First-principles data

Al3AsIn3PSb4 in Cm; HSEsol (remark: doubtful: it includes the strain energy of another functional's geometry); mixing energy relative to In3Al3As2Sb4 and In3Al3P2Sb4 in the Cm structure 0.003 meV per atom